Crystal & System & Method & Remark & d$_{min}$(O–O) [Å] & Longest O-O bond distance [Å] & Height z (z = 0 at the top heavy atom of the adsorbate-free surface) [Å] \\
\hline
(101) surface of α-cristobalite SiO$_{2}$ with a single-silanol density of 4.9 nm⁻² & O atom (in C3H9O4Si; bonded to 2 O) of the adsorbed product of the step O-SiHMe(OEt)* + O3 → O-SiMe(OEt)(OOOH)* (earlier: SiHMe(OEt)2 binds at O-H and loses OEt as EtOH), surface coverage 0.61 nm⁻² & r2SCAN+rVV10 & the product may have lower forms & 1.40 & 1.48 & 2.1 \\